Calculated properties

güggenite (MgCu<sub>2</sub>O<sub>3</sub>), -1% uniaxial strain parallel to [100] by optPBE-vdW (remark: doubtful: the average over energy may be far from the value at the Fermi level itself, and can even change the other way) => density of states within about 0.4 eV of the Fermi level 0.386 states/eV per atom
trigonal MnCo<sub>3</sub>Ga<sub>2</sub> in P-3m1 by BEEF-vdW => density of states within about 0.4 eV of the Fermi level 0.639 states/eV per atom, largest spin moment on one atom 2.958 μB
orthorhombic BaGa<sub>6</sub> in Cmcm by vdW-DF2 => density of states within about 0.4 eV of the Fermi level 0.347 states/eV per atom
hexagonal Ga<sub>2</sub>AlN<sub>2</sub>P in P6<sub>3</sub>mc, -4.5% uniaxial strain parallel to [1-100] by HSE => density of states within about 0.4 eV of the Fermi level 0.033 states/eV per atom
monoclinic Ta<sub>2</sub>Nb<sub>9</sub> in C2/m, +3% uniaxial strain parallel to [001] by r²SCAN => density of states within about 0.4 eV of the Fermi level 1.371 states/eV per atom, energy relative to the unstrained cell 4.883 meV/atom, uniaxial stress, positive in tension 2.344 GPa
rhombohedral Y<sub>3</sub>TiCo<sub>8</sub> in R3m, under 2.5 GPa pressure by r²SCAN (remark: doubtful: the average over energy may be far from the value at the Fermi level itself, and can even change the other way) => density of states within about 0.4 eV of the Fermi level 0.833 states/eV per atom
orthorhombic CsUTiTe<sub>5</sub> in Pmma by HSE => density of states within about 0.4 eV of the Fermi level 0.258 states/eV per atom, spin polarisation near the Fermi level 10.14 %, largest spin moment on one atom 1.995 μB
orthorhombic Ru<sub>2</sub>TaVO<sub>8</sub> in Imm2, +2.4% (010) biaxial strain by r2SCAN+SOC => density of states within about 0.4 eV of the Fermi level 0.428 states/eV per atom
Fe10Ga5Sn in Immm by mBEEF => density of states within about 0.4 eV of the Fermi level 0.567 states/eV per atom, spin polarisation near the Fermi level -37.82 %, largest spin moment on one atom 2.643 μB
rhombohedral Sb<sub>5</sub>Ga<sub>3</sub>N<sub>4</sub>As<sub>4</sub> in R3m by LDA => density of states within about 0.4 eV of the Fermi level 0.255 states/eV per atom
tetragonal Y<sub>2</sub>Cu<sub>4</sub>As<sub>5</sub> in I4/mmm, +1.6% uniaxial strain parallel to [110] by r2SCAN+SOC => density of states within about 0.4 eV of the Fermi level 0.299 states/eV per atom, energy relative to the unstrained cell 1.655 meV/atom, uniaxial stress, positive in tension 1.650 GPa
monoclinic Cr<sub>5</sub>Te<sub>6</sub>Se<sub>2</sub> in C2/m by OFR2 => density of states within about 0.4 eV of the Fermi level 0.353 states/eV per atom, spin polarisation near the Fermi level 70.89 %, largest spin moment on one atom 3.075 μB
tetragonal In<sub>5</sub>AlP<sub>2</sub>As<sub>4</sub> in P4mm, +2% uniaxial strain parallel to [110] by MS-B86bl => density of states within about 0.4 eV of the Fermi level 0.435 states/eV per atom
MnFeCo3Ni2Pd in P-1 by GGA-PBEsol => density of states within about 0.4 eV of the Fermi level 1.160 states/eV per atom, spin polarisation near the Fermi level -20.43 %, largest spin moment on one atom 2.858 μB
tetragonal Zr<sub>4</sub>NiGa in P4/mcc, under 6 GPa pressure by WC => density of states within about 0.4 eV of the Fermi level 1.201 states/eV per atom
cubic PuAl<sub>3</sub> in Pm-3m, +1.5% (001) biaxial strain by mBEEF => density of states within about 0.4 eV of the Fermi level 0.994 states/eV per atom, largest spin moment on one atom 5.425 μB, energy relative to the unstrained cell 4.714 meV/atom, mean in-plane stress, positive in tension 2.524 GPa
orthorhombic TaNb<sub>3</sub>S<sub>8</sub> in Imm2, under 4.5 GPa pressure by rev-vdW-DF2 => density of states within about 0.4 eV of the Fermi level 0.681 states/eV per atom
rhombohedral Pd<sub>3</sub>Te<sub>8</sub> in R-3, +1.6% uniaxial strain parallel to [0001] by GGA-PBEsol => density of states within about 0.4 eV of the Fermi level 0.505 states/eV per atom, energy relative to the unstrained cell 1.820 meV/atom, uniaxial stress, positive in tension 1.346 GPa
tetragonal CrZn<sub>3</sub> in I4/mmm, magnetic moments reversed on every other (001) plane by r²SCAN => density of states within about 0.4 eV of the Fermi level 0.487 states/eV per atom, largest spin moment on one atom 3.550 μB, energy relative to the ferromagnetic start 103.8 meV per Cr atom
Sr3Ta2O3S4 in P63, on the lattice of Ba3Ta2O3S4 by HSE => density of states within about 0.4 eV of the Fermi level 0.227 states/eV per atom
tetragonal RhCo<sub>2</sub>Fe<sub>9</sub> in P4/mmm by GGA-PBEsol => density of states within about 0.4 eV of the Fermi level 1.671 states/eV per atom
V2Ta3Si4 in P21/c by LDA => density of states within about 0.4 eV of the Fermi level 0.666 states/eV per atom
tetragonal MgNb<sub>2</sub>Pt<sub>9</sub> in P4/mmm by GGA-PBEsol => density of states within about 0.4 eV of the Fermi level 0.539 states/eV per atom
monoclinic WF<sub>5</sub> in C2/m by EV93 => density of states within about 0.4 eV of the Fermi level 0.824 states/eV per atom
rhombohedral Mo<sub>6</sub>Ru<sub>7</sub> in R-3m by r²SCAN => density of states within about 0.4 eV of the Fermi level 1.027 states/eV per atom
Mg4Zn2STe5 in P3m1 by r²SCAN => density of states within about 0.4 eV of the Fermi level 0.116 states/eV per atom
gamma-Cu<sub>9</sub>In<sub>4</sub>, under 2.5 GPa pressure by GGA-PBEsol => density of states within about 0.4 eV of the Fermi level 0.188 states/eV per atom
monoclinic Mo<sub>4</sub>Ru<sub>6</sub>CoNi in Cm, -1.5% uniaxial strain parallel to [001] by r2SCAN+rVV10 => density of states within about 0.4 eV of the Fermi level 0.984 states/eV per atom
tetragonal U<sub>4</sub>Te<sub>3</sub>O<sub>4</sub> in I4/mmm, +3% uniaxial strain parallel to [001] by optPBE-vdW (remark: doubtful) => density of states within about 0.4 eV of the Fermi level 1.693 states/eV per atom, spin polarisation near the Fermi level 95.20 %
trigonal HfTi<sub>2</sub>Te<sub>6</sub> in P-31m, ordered, space group P-31m, 33% unlike pairs by HSE06+D3(BJ) => density of states within about 0.4 eV of the Fermi level 0.277 states/eV per atom
IrMn in P4/mmm, +0.5% biaxial strain in the (001) plane by HISS => density of states within about 0.4 eV of the Fermi level 0.688 states/eV per atom, largest spin moment on one atom 4.064 μB
monoclinic ScTiCu<sub>2</sub>Si<sub>2</sub> in P2<sub>1</sub>/m, at the lattice parameters of ZrScCu<sub>2</sub>Si<sub>2</sub> by SG4 => density of states within about 0.4 eV of the Fermi level 0.551 states/eV per atom